Calculated properties

compound  symmetry  system  theory  remark  result
exchange reaction ZrCl$_4$(g) + In(CH$_3$)$_3$(g) → Zr(CH$_3$)Cl$_3$(g) + In(CH$_3$)$_2$Cl(g)  -  -  collision-limit rate theory on ωB97M-V//ωB97X-D3(BJ)  not checked against measurements; no saddle was found, and the real rate may be far lower  log10 k$_∞$ at 100 °C (upper limit, k$_∞$ in cm³ molecule⁻¹ s⁻¹) -12.1; log10 k$_∞$ at 200 °C (upper limit, k$_∞$ in cm³ molecule⁻¹ s⁻¹) -11.4; log10 k$_∞$ at 300 °C (upper limit, k$_∞$ in cm³ molecule⁻¹ s⁻¹) -10.9; log10 k$_∞$ at 400 °C (upper limit, k$_∞$ in cm³ molecule⁻¹ s⁻¹) -10.6
SiO$_2$(101) (α-cristobalite, 4.9 single silanols/nm²)  -  band of the Si-O stretch of O bonded to La and Si (the higher in wavenumber of 2 such; one mode per cell) at the reacting site before the step La-O-H* + HfCl4 → La-O-HfCl3* + HCl (earlier: LaCp3 binds at O-H and loses Cp as CpH, then H2O replaces the grafted group's Cp with OH, releasing CpH (twice)), in-plane cell area of 1.6 nm²  GGA-PBEsol  not checked against measurements; other bonds also changed, which the equation doesn't show  infrared intensity per cell for polarization perpendicular to the surface 430 km/mol
reaction Cu(hfac)(vtms)* → Cu(hfac)* + vtms* on Al/Cu-terminated θ-CuAl2(101)  -  hfac: hexafluoroacetylacetonate, vtms: vinyltrimethylsilane, SiC5H12  harmonic transition-state theory on RPBE//rev-vdW-DF2  -  decadic logarithm of the forward rate coefficient in s⁻¹ at 200 °C 11.0; decadic logarithm of the forward rate coefficient in s⁻¹ at 300 °C 11.4; decadic logarithm of the forward rate coefficient in s⁻¹ at 400 °C 11.7; 300 °C reverse rate constant per site at unit coverages, log10(k/s⁻¹) 8.0; log10 of the reactive sticking coefficient at 300 °C -5.5
the gas-phase ligand exchange SiHCl3 + In(CH3)3 → SiCl3CH3 + InH(CH3)2  -  -  ωB97X-D3(BJ)  -  S(TS) − S(separated reactants) at 298 K and 1 bar on the singlet spin surface -190.5 J/(mol K); zero-point energy of the singlet transition state relative to the separated reactants 8.3 kJ mol⁻¹
pristine W(110) slab  -  band of the antisymmetric Si-C stretch of CH3 bonded to Si and W (one mode per cell) at the reacting site after the step SiMe3(NMe2) → SiMe3* + NMe2*, in-plane cell area of 1.1 nm²  rev-vdW-DF2  not checked against measurements; the product may have lower forms  infrared intensity per cell for polarization perpendicular to the surface 0.0 km/mol
t-phase HfO$_2$ (P42/nmc) with 6.25% Y (cation-site basis) and 1.56% compensating O vacancies (O-site basis)  -  on a (111) polar-phase template at -2% epitaxial strain, in its own energetically favored orientation, one Hf$_{30}$Y$_2$O$_{63}$ quasirandom configuration  r2SCAN+rVV10  the tetragonal cell is distorted, and is tetragonal only on average  mean in-plane stress (tensile positive) -1.2 GPa
elemental silicon  #227  cleavage through a sheet of As on Si sites in the (111) plane, arsenic sheet concentration 3.9/nm², equivalent to 1 in every 2 primitive planar cells, neutral supercell, split at an interlayer distance of 2.36 Å  r²SCAN  -  rigid decohesion energy at an opening of 0.25 Å 0.207 J m⁻²; rigid decohesion energy at an opening of 0.45 Å 0.507 J m⁻²; rigid decohesion energy at an opening of 0.65 Å 0.805 J m⁻²; rigid decohesion energy at an opening of 0.9 Å 1.128 J m⁻²; rigid decohesion energy at an opening of 1.4 Å 1.629 J m⁻²; rigid decohesion energy at an opening of 2.2 Å 1.990 J m⁻²
Ni atom dissolved interstitially in amorphous GeO$_2$  -  most stable site in each amorphous cell, cell-averaged  r²SCAN  not checked against measurements; a learned potential made the glass; charge or spin leaves the guest in some cells; inside a band  (0/−1) charge transition level above the VBM 4.23 eV
bare a-HfO$_2$  -  C atom (in C3H9Si; bonded to 3 H and Si; C-Si 1.90 Å) of reacted SiMe3Cl (split into C3H9Si (on O) and Cl (on Hf)), surface coverage 0.84 nm⁻²  r2SCAN+rVV10  one small patch, and a learned potential made the glass; other products may be lower  length of the shortest carbon–hydrogen bond 1.09 angstrom; maximum bond distance r$_{max}$(C–H) 1.10 angstrom; vertical position with respect to the top non-H surface atom prior to adsorption 0.7 angstrom
gaseous Rh(EtCp)(C2H4)  -  name: (ethylcyclopentadienyl)(ethylene)rhodium  binary-encounter-Bethe (BEB) theory on G0W0 levels//ωB97X-D3(BJ)  not checked against measurements  electron-impact TICS at 50 eV 30.7 Å²; electron-impact TICS at 70 eV 32.0 Å²; electron-impact TICS at 100 eV 30.9 Å²; electron-impact TICS at 200 eV 24.4 Å²; electron-impact TICS at 500 eV 14.3 Å²; electron-impact TICS at 1000 eV 8.65 Å²
near-interface C_O plus H in an a-HfO$_2$/a-In$_3$GaZn$_2$O$_8$ stack  -  in the amorphous In$_3$GaZn$_2$O$_8$, 2.5 Å away from interface 1  TASK  one site in one model; the glass itself may hold the carrier; the passivant doesn't stay bonded at the defect; includes a wider rearrangement of the stack; its depth differs with its charge; the same calculation in HSE06 missed its lab check  (+7/+5) charge transition level above the a-In$_3$GaZn$_2$O$_8$ VBM 1.45 eV; (+5/+3) charge transition level above the a-In$_3$GaZn$_2$O$_8$ VBM 1.71 eV; (+3/-1) charge transition level above the a-In$_3$GaZn$_2$O$_8$ VBM 1.62 eV
atomic F adlayer on the Si/Ti-terminated Ti$_5$Si$_3$(0001) surface  -  10.4 F atoms per nm²  rev-vdW-DF2  this method missed its lab check on pure metals; metastable, as a structure with one of the layer's atoms under the surface lies lower  average adsorption energy per F atom relative to HF(g) − ½ H$_2$(g), negative if exothermic -1.44 eV